Simulation summary

crystal, symmetry, system, functional, remark, result
ZrWSn₂Se₄S₄, "C2/m, No. 12", +1.5% equibiaxial strain in (100), PBE, "doubtful: the average over energy may be far from the value at the Fermi level itself, and can even change the other way", density of states within about 0.4 eV of the Fermi level 0.430 states/eV per atom
sodium copper ruthenium sulfide NaCu₃Ru₂S₆, "C2/m, No. 12", [100]–[010] shear strain: +2.25%, PBE, -, density of states within about 0.4 eV of the Fermi level 0.525 states/eV per atom; energy relative to the unstrained cell 0.051 meV/atom; shear stress 0.243 GPa
TaTi₂C₂Si, "P3m1, No. 156", [11̄00]–[112̄0] shear strain: +1.5%, PBEsol, "doubtful: the average over energy may be far from the value at the Fermi level itself, and can even change the other way", density of states within about 0.4 eV of the Fermi level 0.327 states/eV per atom
Au2CuSn3, P63/mcm, "+3% biaxial strain in the (0001) plane, other dimensions held", PBEsol, -, "density of states within about 0.4 eV of the Fermi level 0.379 states/eV per atom; energy relative to the unstrained cell 21.81 meV/atom; mean in-plane stress, positive in tension 5.230 GPa"